CaF2-type nickel disilicide, +2.4% biaxial strain in the (111) plane | HSE06 hybrid DFT | lowest optical phonon at the zone centre (negative if imaginary) 278.2 cm⁻¹
InCuNiHf (space group F-43m), -2% biaxial strain in the (001) plane | HSE06 hybrid DFT | lowest optical phonon at the zone centre (negative if imaginary) 133.9 cm⁻¹
Sn7C (space group Pmm2), +0.75% uniaxial strain along [001] | SevenNet-l3i5 (machine-learned potential) | lowest optical phonon at the zone centre (negative if imaginary) 29.09 cm⁻¹
Si2CGe (space group P-4m2), -1.5% uniaxial strain along [100], other dimensions held | GFN1-xTB (tight binding) | lowest optical phonon at the zone centre (negative if imaginary) 81.53 cm⁻¹
Al3NiRhIrZr3 (space group P-6) | DFT (PBEsol) | lowest optical phonon at the zone centre (negative if imaginary) 123.5 cm⁻¹ | resistivity from phonons at 300 K (in the basal plane) 178.9 μΩ cm | resistivity from phonons at 300 K (along c) 20.75 μΩ cm | electron-phonon coupling constant λ 0.436 | electrons' mean free path at 300 K 4.206 nm
FeV5 (space group P4/mmm) | DFT (PBEsol) | lowest optical phonon at the zone centre (negative if imaginary) 112.6 cm⁻¹
1T-platinum disulfide | DFT-LDA (remark: doubtful: it relaxed to a cell whose proportions differ from the given one's by over 8%) | lowest optical phonon at the zone centre (negative if imaginary) 297.3 cm⁻¹
AlMoMnW (space group F-43m), on the lattice of WMnFeAl | DFT (PBEsol) | lowest optical phonon at the zone centre (negative if imaginary) 213.1 cm⁻¹
AlCdSbSe (space group R3m), -3% biaxial strain in the (0001) plane | MACE-MPA-0+D3(BJ) (machine-learned potential) | lowest optical phonon at the zone centre (negative if imaginary) 35.33 cm⁻¹
SnTaV2 (space group Cmcm), -2.25% biaxial strain in the (001) plane | r2SCAN meta-GGA | lowest optical phonon at the zone centre (negative if imaginary) 87.31 cm⁻¹
SnNa2GeCl6 (space group R3), on the lattice of Na2SnGeBr6 | HSE06 hybrid DFT (remark: doubtful: a control may not isolate what it is meant to, or may not be quite as described) | lowest optical phonon at the zone centre (negative if imaginary) 18.66 cm⁻¹
AgPdZr4 (space group Cmmm) | DFT (PBEsol) | lowest optical phonon at the zone centre (negative if imaginary) 34.82 cm⁻¹
ZnLi2SiS4 (space group I-4) | DFT (PBEsol) | lowest optical phonon at the zone centre (negative if imaginary) 104.7 cm⁻¹ | mean electronic relative permittivity 4.811 | long-wavelength refractive index (mean over directions) 2.193 | birefringence (extraordinary less ordinary index) 0.063
Al3InP2Sb2 (space group Cm) | DFT (PBEsol) | lowest optical phonon at the zone centre (negative if imaginary) 41.58 cm⁻¹
cubic aluminum antimonide, +2% uniaxial strain along [110], other dimensions held | DFT (PBEsol) | lowest optical phonon at the zone centre (negative if imaginary) 302.1 cm⁻¹
Ca2PF (space group Pmmn), +2% biaxial strain in the (001) plane | DFT (PBEsol) | lowest optical phonon at the zone centre (negative if imaginary) 89.86 cm⁻¹
HgAu2GeTe4 (space group I-42m) | r2SCAN meta-GGA | lowest optical phonon at the zone centre (negative if imaginary) 10.05 cm⁻¹
AlGaN2 (space group Pmmn) | r2SCAN meta-GGA | lowest optical phonon at the zone centre (negative if imaginary) 169.4 cm⁻¹ | mean lattice thermal conductivity at 300 K 19.01 W/(m K) | mean lattice thermal conductivity at 300 K with a single isotope of each element 19.13 W/(m K)
CdZrZn2 (space group P4/mmm) | r2SCAN meta-GGA | lowest optical phonon at the zone centre (negative if imaginary) 89.24 cm⁻¹
BiSnAu (space group P3m1) | DFT (PBEsol) | lowest optical phonon at the zone centre (negative if imaginary) 79.94 cm⁻¹
Al2In3PSb4 (space group R3m) | PET-OMat-S (machine-learned potential) | lowest optical phonon at the zone centre (negative if imaginary) 25.81 cm⁻¹
gallium niobate (space group Pnc2) | DFT (PBEsol) | lowest optical phonon at the zone centre (negative if imaginary) 118.3 cm⁻¹ | mean electronic relative permittivity 5.596 | mean lattice thermal conductivity at 300 K 4.977 W/(m K) | mean lattice thermal conductivity at 300 K with a single isotope of each element 4.986 W/(m K) | long-wavelength refractive index (mean over directions) 2.366
zinc diphosphide (space group P6_3/mmc) | MACE-MPA-0 (machine-learned potential) | lowest optical phonon at the zone centre (negative if imaginary) 43.53 cm⁻¹
MoRe2TaP4 (space group P3m1) | DFT (PBEsol) | lowest optical phonon at the zone centre (negative if imaginary) 90.81 cm⁻¹